Simulation summary

Crystal & System & Theory & Remark & Gibbs free energy barrier at 25 °C (largest rise from the reactants or any preceding minimum) [kJ/mol] & Base-10 logarithm of the per-bond Eyring rate in s⁻¹ at 25 °C and an etchant concentration of 1 mol L⁻¹ \\
\hline
Si–N bond-breaking reaction between HF and Si(NHSiH3)(OH)2-NHSiH3 (silicon nitride in the cluster approximation) under aqueous conditions & plus 3 explicit H2O, etchant conc. 1 M, proceeding associatively & PBE0-D3(BJ)/SMD//B3LYP-D4 & this method missed its lab check; another path, with a much lower barrier, may be taken instead; ωB97M-V's Si-N barriers are far below those from measured etch rates & 55.5 & 3.1 \\